Calculated properties

Calculations on TiMo (Cmmm, No. 65) (-0.5% [010] uniaxial strain) with EAM (force field) (remark: doubtful: it relaxed to a cell whose proportions differ from the given one's by over 8%; without LO-TO splitting) yield a highest zone-center phonon frequency of 294 cm⁻¹.
Calculations on WMo$_{6}$C$_{7}$ (P-6m2, No. 187) with revTPSS yield a density of states within about 0.4 eV of the Fermi level of 0.210 states/eV per atom.
With DFT (PBE), we obtain for ordered Ta$_{0.4}$Nb$_{0.6}$C (P-6m2, No. 187) a theoretical band gap of 0.0 eV.
Calculations on PVSe$_{4}$ (P-6m2, No. 187) with PBE+D3(BJ) yield a density of 5.529 g/cm³, a mean distance to the nearest neighbour of 2.515 Å, a lattice constant a of 3.285 Å, a lattice constant c of 12.78 Å and a mean distance from the P site to its 6 nearest neighbours of 2.549 Å.
With DFT (PBE), we obtain for Ga$_{2}$NP (R3m, No. 160) (pressurized to 12 GPa) a volume of 15 Å³ per atom.
With rSCAN, we obtain for CuRu2P2I2 (F-43m) (+1% uniaxial strain along [111]) a density of states within about 0.4 eV of the Fermi level of 0.406 states/eV per atom.
Calculations on Cd$_{3}$Zn$_{3}$SeTe$_{5}$ (Cm, No. 8) with Stillinger-Weber (force field) yield a volume of 30 Å³ per atom.
With DFT (PBE), we obtain for Ag$_{2}$CuSn (P2$_{1}$/m, No. 11) (+1.2% biaxial strain parallel to (001)) a mean in-plane stress, positive in tension of 0.539 GPa.